We ran transition-state theory with Eckart tunneling on PBE0-D3(BJ)//ωB97X-D3(BJ) on the protonolysis reaction BBr₂I(g) + HI(g) → BBrI₂(g) + HBr(g) (remark: the same calculation in ωB97M-V missed its lab check on rates) and found that its log10 of the rate constant in cm³ molecule⁻¹ s⁻¹ (100 °C, high-pressure limit) is -23.1, its log10 of the rate constant in cm³ molecule⁻¹ s⁻¹ (200 °C, high-pressure limit) is -21.1, its log10 of the rate constant in cm³ molecule⁻¹ s⁻¹ (300 °C, high-pressure limit) is -19.6 and its log10 of the rate constant in cm³ molecule⁻¹ s⁻¹ (400 °C, high-pressure limit) is -18.6.
We ran transition-state theory with Eckart tunneling on CCSD(T)//ωB97X-D3(BJ) on the gas-phase oxidative addition Pt(CH3)2(CO) + CH3OH → PtH(CH3O)(CH3)2(CO) (remark: the same calculation in ωB97M-V missed its lab check on rates; may be far slower at low pressure; its basis overbinds saddles with such heavy atoms, so the barrier is probably too low) and found that its log10 of the rate constant in cm³ molecule⁻¹ s⁻¹ (100 °C, high-pressure limit) is -28.3, its log10 of the rate constant in cm³ molecule⁻¹ s⁻¹ (200 °C, high-pressure limit) is -25.4, its log10 of the rate constant in cm³ molecule⁻¹ s⁻¹ (300 °C, high-pressure limit) is -23.4 and its log10 of the rate constant in cm³ molecule⁻¹ s⁻¹ (400 °C, high-pressure limit) is -22.0.
We ran transition-state theory with Eckart tunneling on ωB97M-V//ωB97X-D3(BJ) (ωB97X-V for some structures) on the gas-phase ligand exchange MoF5 + SiH2Cl2 → MoHF4 + SiHCl2F (remark: not checked against measurements) and found that its log10 of the rate constant in cm³ molecule⁻¹ s⁻¹ (100 °C, high-pressure limit) is -20.8, its log10 of the rate constant in cm³ molecule⁻¹ s⁻¹ (200 °C, high-pressure limit) is -19.7, its log10 of the rate constant in cm³ molecule⁻¹ s⁻¹ (300 °C, high-pressure limit) is -18.9 and its log10 of the rate constant in cm³ molecule⁻¹ s⁻¹ (400 °C, high-pressure limit) is -18.3.
When the gas-phase oxidative addition of CH₄ to Rh(Me-amd)(CO)₂ to give RhH(Me-amd)(CH₃)(CO)₂ (Me-amd: N,N'-dimethylacetamidinate) is calculated with transition-state theory with Eckart tunneling on ωB97M-V//ωB97X-D3(BJ) (remark: this method missed its lab check on rates; may be far slower at low pressure), the log10 of the rate constant in cm³ molecule⁻¹ s⁻¹ (100 °C, high-pressure limit) is -35.4, the log10 of the rate constant in cm³ molecule⁻¹ s⁻¹ (200 °C, high-pressure limit) is -30.6, the log10 of the rate constant in cm³ molecule⁻¹ s⁻¹ (300 °C, high-pressure limit) is -27.4 and the log10 of the rate constant in cm³ molecule⁻¹ s⁻¹ (400 °C, high-pressure limit) is -25.1.
We ran transition-state theory with Eckart tunneling on PW6B95-D3(BJ)//ωB97X-D3(BJ) on the gas-phase reaction Mo(cyclo[CH2CHCHCHCHCHCH])(CO)2 + Si(OH)(OSiH3)3 → MoH(OSi(OSiH3)3)(cyclo[CH2CHCHCHCHCHCH])(CO)2 (second reactant: a molecular model of a lone silanol; surface modeled: silica) (remark: not checked against measurements; overstated, as the saddle lies below the reactants) and found that its log10 of the rate constant in cm³ molecule⁻¹ s⁻¹ (100 °C, high-pressure limit) is -16.4, its log10 of the rate constant in cm³ molecule⁻¹ s⁻¹ (200 °C, high-pressure limit) is -16.5, its log10 of the rate constant in cm³ molecule⁻¹ s⁻¹ (300 °C, high-pressure limit) is -16.6 and its log10 of the rate constant in cm³ molecule⁻¹ s⁻¹ (400 °C, high-pressure limit) is -16.6.
When the gas-phase ligand exchange Ir(EtCp)(cod) + AlH3 → IrH(cod) + AlH2(EtCp) (cod: 1,5-cyclooctadiene) is calculated with transition-state theory with Eckart tunneling on ωB97M-V//ωB97X-D3(BJ) (remark: not checked against measurements; in ωB97M-V at 300 °C it's limited by the products' separation, so only an upper bound; one step's saddle wasn't found in DFT), the log10 of the rate constant in cm³ molecule⁻¹ s⁻¹ (100 °C, high-pressure limit) is -28.3, the log10 of the rate constant in cm³ molecule⁻¹ s⁻¹ (200 °C, high-pressure limit) is -23.6, the log10 of the rate constant in cm³ molecule⁻¹ s⁻¹ (300 °C, high-pressure limit) is -20.5 and the log10 of the rate constant in cm³ molecule⁻¹ s⁻¹ (400 °C, high-pressure limit) is -18.4.
When the gas-phase protolysis TaH2(NH2)Cp2 + NH3 → TaH(NH2)2Cp2 + H2 is calculated with transition-state theory with Eckart tunneling on PW6B95-D3(BJ)//ωB97X-D3(BJ) (remark: the same calculation in ωB97M-V missed its lab check on rates), the log10 of the rate constant in cm³ molecule⁻¹ s⁻¹ (100 °C, high-pressure limit) is -31.8, the log10 of the rate constant in cm³ molecule⁻¹ s⁻¹ (200 °C, high-pressure limit) is -27.8, the log10 of the rate constant in cm³ molecule⁻¹ s⁻¹ (300 °C, high-pressure limit) is -25.2 and the log10 of the rate constant in cm³ molecule⁻¹ s⁻¹ (400 °C, high-pressure limit) is -23.3.
When the gas-phase ligand exchange Ir(acac)3 + BH3 → IrH(acac)2 + BH2OC(CH3)(CHC(CH3)(O)) (acac: acetylacetonate) is calculated with transition-state theory with Eckart tunneling on ωB97M-V//ωB97X-D3(BJ) (remark: not checked against measurements), the log10 of the rate constant in cm³ molecule⁻¹ s⁻¹ (100 °C, high-pressure limit) is -16.6, the log10 of the rate constant in cm³ molecule⁻¹ s⁻¹ (200 °C, high-pressure limit) is -15.9, the log10 of the rate constant in cm³ molecule⁻¹ s⁻¹ (300 °C, high-pressure limit) is -15.4 and the log10 of the rate constant in cm³ molecule⁻¹ s⁻¹ (400 °C, high-pressure limit) is -15.0.
When the protonolysis reaction Sn(CH₃)₄(g) + CH₃CH₂OH(g) → Sn(CH₃CH₂O)(CH₃)₃(g) + CH₄(g) is calculated with transition-state theory with Eckart tunneling on PW6B95-D3(BJ)//ωB97X-D3(BJ) (remark: the same calculation in ωB97M-V missed its lab check on rates), the log10 of the rate constant in cm³ molecule⁻¹ s⁻¹ (100 °C, high-pressure limit) is -32.7, the log10 of the rate constant in cm³ molecule⁻¹ s⁻¹ (200 °C, high-pressure limit) is -28.8, the log10 of the rate constant in cm³ molecule⁻¹ s⁻¹ (300 °C, high-pressure limit) is -26.3 and the log10 of the rate constant in cm³ molecule⁻¹ s⁻¹ (400 °C, high-pressure limit) is -24.4.
When the gas-phase ligand exchange MoO2(acac)2 + SiH3N(CH3)2 → MoO2(N(CH3)2)(acac) + SiH3OC(CH3)(CHC(CH3)(O)) (acac: acetylacetonate) is calculated with transition-state theory with Eckart tunneling on PBE0-D3(BJ)//ωB97X-D3(BJ) (remark: not checked against measurements), the log10 of the rate constant in cm³ molecule⁻¹ s⁻¹ (100 °C, high-pressure limit) is -29.1, the log10 of the rate constant in cm³ molecule⁻¹ s⁻¹ (200 °C, high-pressure limit) is -26.6, the log10 of the rate constant in cm³ molecule⁻¹ s⁻¹ (300 °C, high-pressure limit) is -25.0 and the log10 of the rate constant in cm³ molecule⁻¹ s⁻¹ (400 °C, high-pressure limit) is -23.9.
We ran transition-state theory with Eckart tunneling on r²SCAN-D4//ωB97X-D3(BJ) on the vapor-phase conversion of PtCl₂(CO) into PtCl₄(CO) via Cl₂ oxidative addition (remark: the same calculation in ωB97M-V missed its lab check on rates; spin-contaminated; may be far slower at low pressure) and found that its log10 of the rate constant in cm³ molecule⁻¹ s⁻¹ (100 °C, high-pressure limit) is -14.6, its log10 of the rate constant in cm³ molecule⁻¹ s⁻¹ (200 °C, high-pressure limit) is -14.5, its log10 of the rate constant in cm³ molecule⁻¹ s⁻¹ (300 °C, high-pressure limit) is -14.3 and its log10 of the rate constant in cm³ molecule⁻¹ s⁻¹ (400 °C, high-pressure limit) is -14.2.
When the gas-phase addition Mo((CH3)3CN)2Cl2 + CH3OH → Mo((CH3)3CNH)((CH3)3CN)(CH3O)Cl2 is calculated with transition-state theory with Eckart tunneling on r²SCAN-D4//ωB97X-D3(BJ) (remark: not checked against measurements; may be far slower at low pressure), the log10 of the rate constant in cm³ molecule⁻¹ s⁻¹ (100 °C, high-pressure limit) is -18.8, the log10 of the rate constant in cm³ molecule⁻¹ s⁻¹ (200 °C, high-pressure limit) is -18.1, the log10 of the rate constant in cm³ molecule⁻¹ s⁻¹ (300 °C, high-pressure limit) is -17.6 and the log10 of the rate constant in cm³ molecule⁻¹ s⁻¹ (400 °C, high-pressure limit) is -17.2.